Calculated properties

crystal; space group; system; theory; remark; result
monoclinic HfO2; P21/c; strontium at the hafnium position next to aluminum at the hafnium position (Sr_Hf–Al_Hf); HSE; -; association energy (Al_Hf^{-} + Sr_Hf^{2-} → (Al_Hf-Sr_Hf)^{3-}, energy cost of separating the pair) 0.20 eV
monoclinic ZrO2; -; zirconium monovacancy next to niobium at the zirconium position (V_Zr–Nb_Zr); HSE; "the host may rearrange around Nb_Zr–v_Zr(0); the host may rearrange around v_Zr(-1); v_Zr can rearrange into a lower defect"; association energy (Nb_Zr^{+} + V_Zr^{-} → (Nb_Zr-V_Zr)^{0}, energy cost of separating the pair) 0.57 eV
α-Al2O3; R-3c; interstitial hydrogen atom next to fluorine at the oxygen position (H_i–F_O); PBE0; -; "association energy (F_O^{+} + H_i^{+} → (F_O-H_i)^{2+}, energy cost of separating the pair) -0.13 eV; association energy (F_O^{+} + H_i^{-} → (F_O-H_i)^{0}, energy cost of separating the pair) 0.99 eV; association energy (F_O^{-} + H_i^{-} → (F_O-H_i)^{2-}, energy cost of separating the pair) 0.58 eV"
low quartz (SiO2); -; interstitial sodium atom next to boron at the silicon position (Na_i–B_Si); HSE; -; "association energy (B_Si^{0} + Na_i^{+} → (B_Si-Na_i)^{+}, energy cost of separating the pair) 0.53 eV; association energy (B_Si^{-} + Na_i^{+} → (B_Si-Na_i)^{0}, energy cost of separating the pair) 1.38 eV"
beta-Ga2O3; C2/m; Hf on Ga's site next to Ti on Ga's site; PBE0; -; "association energy (Hf_Ga^{+} + Ti_Ga^{+} → (Hf_Ga-Ti_Ga)^{2+}, energy cost of separating the pair) -0.30 eV; association energy (Hf_Ga^{+} + Ti_Ga^{0} → (Hf_Ga-Ti_Ga)^{+}, energy cost of separating the pair) 0.08 eV"
alpha-quartz GeO2; P3121; P on Ge's site next to a vacancy of Ge; HSE; "the host may rearrange around P_Ge–v_Ge(+1); P_Ge–v_Ge can rearrange into a lower defect; v_Ge can rearrange into a lower defect"; association energy (P_Ge^{+} + V_Ge^{0} → (P_Ge-V_Ge)^{+}, energy cost of separating the pair) 1.27 eV
wurtzite GaN; -; germanium at the gallium position next to carbon at the gallium position (Ge_Ga–C_Ga); r²SCAN; -; association energy (C_Ga^{+} + Ge_Ga^{+} → (C_Ga-Ge_Ga)^{2+}, energy cost of separating the pair) -0.14 eV
4H-SiC; P63mc; interstitial nitrogen atom next to oxygen at the carbon position (N_i–O_C); HSE; "O_C–N_i(0) can rearrange into a lower defect; O_C–N_i can rearrange into a lower defect; N_i can rearrange into a lower defect"; association energy (O_C^{+} + N_i^{-} → (O_C-N_i)^{0}, energy cost of separating the pair) 2.91 eV
HfZrO4; Pc; La on Zr's site next to Y on Zr's site, an ordered alloy; HSE; "the host may rearrange around La_Zr–Y_Zr(+2); the host may rearrange around La_Zr(+2)"; association energy (La_Zr^{2+} + Y_Zr^{0} → (La_Zr-Y_Zr)^{2+}, energy cost of separating the pair) 0.81 eV
InGaZnO4; P2/m; N on O's site next to a vacancy of Zn, an ordered alloy; PBE0; "N_O–v_Zn(+3) can rearrange into a lower defect; the host may rearrange around N_O–v_Zn(+3); N_O–v_Zn can rearrange into a lower defect; N_O(+4) may not be converged"; association energy (N_O^{4+} + V_Zn^{-} → (N_O-V_Zn)^{3+}, energy cost of separating the pair) 5.09 eV